Crystal, Symmetry, System, Functional, Remark, Result
Mo4Cr3, I4/mmm, "W on the Cr site (8-fold site), site fraction 1/15", PET-OMat-S (machine-learned potential), -, substitution energy E_sub 0.0 eV
CaRhAsF, P4/nmm, -, r2SCAN, -, lattice constant a 4.023 angstrom; c 8.190 angstrom
NbRh7, Fm-3m, "neutral Nb vacancy, 32-atom simulation cell", r²SCAN+rVV10+SOC, -, electronic density of states near the Fermi level (within about 0.4 eV) 0.995 states/eV per atom
Nb4CoIr3Pb4, P-43m, -, HSE06, -, enthalpy of formation -0.2 eV atom⁻¹
Fe2MnGeN, I4/mcm, "(100)-oriented surface, d_slab = 7.7 Å", HSE06, not the ground state; doubtful: it includes the strain energy of another functional's geometry, surface energy 0.8 J/m²
RhNi4, I4/m, "(101) surface, 9.0 Å film", r²SCAN+rVV10, -, net magnetization 0.9 Bohr magnetons per atom
AuTlS2, P4/mbm, -, vdW-DF3-opt2, -, enthalpy of formation -0.3 eV atom⁻¹
Au8In, I4/mmm, -, HSE06, -, enthalpy of formation -0.1 eV atom⁻¹
La3Ti2N6, I4/mmm, "(101)-oriented surface, d_slab = 11.6 Å", HISS, -, calculated E_gap 0.0 eV
FrOsF6, R-3, "(11-20)-oriented surface, d_slab = 4.0 Å", r2SCAN, -, surface energy 0.1 J/m²
MoNi2Si3, R3m, "(11-20)-oriented surface, d_slab = 3.7 Å", HSE06, -, calculated E_gap 0.0 eV
SrLa2AlO, P4/mmm, "neutral La vacancy, 30-atom simulation cell", PBEsol, -, electronic density of states near the Fermi level (within about 0.4 eV) 0.621 states/eV per atom
L12 DyAl3, -, "(111)-oriented surface, d_slab = 9.7 Å", PBEsol, -, mean NN distance 2.875 angstrom; slab thickness d between the centres of the outermost atoms 7.563 angstrom; shortest interatomic distance d_min 2.810 angstrom
MoPt2, C2/m, -, r2SCAN, -, lattice constant a 4.823 angstrom; lattice constant b 8.317 angstrom; c 2.764 angstrom; crystal density 17.76 g cm⁻³; mean NN distance 2.732 angstrom; Pt–neighbour distance averaged over the 12 closest atoms 2.780 angstrom
lanthanum diselenide, P2_1/c, -, HSE06, -, lattice constant a 8.580 angstrom; lattice constant b 4.270 angstrom; c 8.532 angstrom; crystal density 6.308 g cm⁻³; mean NN distance 2.822 angstrom; lattice angle β of the conventional cell 90.26 degrees
Cs2CuAuCl2Br4, I4/mmm, "(100)-oriented surface, d_slab = 3.7 Å", HSEsol, -, VBM depth below vacuum 6.3 eV
V2NiSi2, C2/m, -, PET-OMat-S (machine-learned potential), -, enthalpy of formation -0.5 eV atom⁻¹
ruthenium triiodide, P-31m, "two-dimensional structure, 2L", r²SCAN+D3(BJ), -, net magnetization 0.2 Bohr magnetons per atom
magnesium chromate(VI), C2/m, "P on the O site (site 3 of 5), site fraction 1/32", r²SCAN+rVV10, -, calculated energy separation between the highest filled and lowest empty states 0.352 eV
PtCu2Al, F-43m, "(110) surface, 6.3 Å film", r²SCAN+SOC, doubtful, electronic density of states near the Fermi level (within about 0.2 eV) 0.425 states/eV per atom
Sc2RuNi, P4/mmm, -, N12, -, electronic density of states near the Fermi level (within about 0.4 eV) 0.451 states/eV per atom
Na2SiTeO6, R3, "Cl on the O site (4-fold site), site fraction 1/24", HSE06, -, lattice constant a 5.044 angstrom; c 16.63 angstrom; change in average atomic volume 7.044 %
Ni3Sn-type UPt3, -, "(0001)-oriented surface, d_slab = 5.0 Å", rVV10, -, electronic density of states near the Fermi level (within about 0.2 eV) 1.420 states/eV per atom; DOS spin polarization near EF 73.22 %; largest local spin magnetic moment μ_spin 1.711 μ_B
AuAg2In, I4/mmm, -, HSE06, -, electronic density of states near the Fermi level (within about 0.4 eV) 0.257 states/eV per atom